Calculated properties

Within DFT-HSE06, the (101) surface of HfGeO4 (I41/a) (8.8 Å film) is found to have an ionization potential of 7.22 eV.

A sheet of ZrPt2S2Se4 (Cm) (2 layers) was studied in r²SCAN+D3(BJ) (remark: doubtful), where its ionization potential equals 5.85 eV.